DFT results

| Crystal | Case | Method | Remark | Hydrogen binding energy at εF = ε_VBM(Si), taking interstitial H at a depth of 8.6 Å in Si as the reference (positive when binding is favourable) [eV] | H binding energy referenced to an interstitial site 8.6 Å inside the Si (Fermi level at the center of the Si bandgap, positive if favorable) [eV] | Binding energy relative to interstitial H at a depth of 8.6 Å in the Si (positive if bound) with the Fermi level at the Si conduction band minimum [eV] |
|---|---|---|---|---|---|---|
| Si dangling bond (backed by three Si) with added H near the interface of nitrided SiO2 on Si(001) | 1.4 Å into the Si from interface 1 | DFT (r2SCAN) | one site in one model; a lower structure may be missing; the same calculation in HSE06 missed its lab check | 2.21 | 2.59 | 2.40 |